Calculated properties

compound & symmetry & case & theory & result \\
\hline
CaIn2 & P63/mmc & under -2.4% of biaxial strain in the (0001) plane & r²SCAN+D3(BJ) & mean density of states in a window of roughly ±0.4 eV centred on E$_F$ 0.144 states/eV per atom \\
In$_3$P$_2$As & I$\bar{4}$m2 & - & HSE06@PBE & computed largest energy gap near the Fermi level 1.076 eV; computed HOMO-LUMO energy gap ΔE$_{HL}$ 1.076 eV \\
ordered Mg$_{0.6}$Zn$_{0.4}$O & R$\bar{3}$m & - & GGA-PBE & a 3.035 Å; cell parameter along the c axis 37.00 Å \\
ordered Ba$_{0.1}$Sr$_{0.1}$Ca$_{0.8}$ & P4/m & - & PBE+D3(BJ) & mean density of states in a window of roughly ±0.4 eV centred on E$_F$ 1.167 states/eV per atom \\
roquesite (copper indium sulfide) & - & (110) face, 7.9 Å film & GGA-PBE & E$_{surf}$ 0.39 J/m2 \\
c-boron nitride & - & (110) face, 7.7 Å film & MS2 & ionisation energy 6.75 eV \\
mercuric telluride & - & (110)-oriented film, about 7 Å thick & GGA-PBEsol & electron affinity (EA) 4.32 eV \\
AlGa$_2$Sb$_3$ & P3m1 & - & GGA-PBE & ΔH$_f$ -0.16 eV atom⁻¹ \\
ZnIr$_2$Si$_2$ & P$\bar{3}$m1 & (0001) face, 5.5 Å film & GGA-PBE & computed E$_g$ 0.00 eV \\
ordered Ge$_{0.5}$Si$_{0.5}$O$_2$ & P$\bar{4}$2$_1$m & - & GLLB-SC & computed E$_g$^dir 5.248 eV \\
rock-salt scandium mononitride & Fm$\bar{3}$m & (110) face, 11.1 Å film & GGA-PBEsol & mean density of states in a window of roughly ±0.2 eV centred on E$_F$ 0.075 states/eV per atom \\
W$_3$S$_5$Se & Cm & free-standing 2D crystal, 1 layer & PBE+D3(BJ) & hole effective mass m$_h$* harmonically averaged over directions 0.431 m0 \\